Simulation summary

BaSbAs [Cmmm], at p = 4.5 GPa
functional: PBEsol+D3(BJ)
remark: doubtful
density of states within about 0.2 eV of the Fermi level: 0.303 states/eV per atom

LaZrN2 [R-3m]
functional: DFT (r2SCAN)
resistivity from phonons at 300 K (in the basal plane): 20.03 μΩ cm
resistivity from phonons at 300 K (along c): 23.13 μΩ cm
electron-phonon coupling constant λ: 0.553
electrons' mean free path at 300 K: 6.697 nm

Ga3Al2N4P [R3m], +0.5% biaxial strain in the (10-10) plane
functional: DFT (r2SCAN)
remark: without LO-TO splitting
top optical phonon: 745 cm-1

TlAl2Mn3Ti6 [Cmmm]
functional: hybrid DFT (HSE06)
volume: 15 Å³/atom

Ge9C [R3m], +1.6% [0001] uniaxial strain
functional: DFT (r2SCAN)
density of states within about 0.2 eV of the Fermi level: 0.065 states/eV per atom
energy relative to the unstrained cell: 2.823 meV/atom
uniaxial stress, positive in tension: 2.719 GPa

Na3BiS4 [I-42m]
functional: mBEEF
mean electron mass: 0.82 m_e

InNa2SbIBr5 [P1]
functional: DFT-PBEsol
remark: without LO-TO splitting
top optical phonon: 163 cm-1

Ta2W2Co [I4/mmm]
functional: DFT-PBEsol
remark: not the ground state
bulk modulus: 248 GPa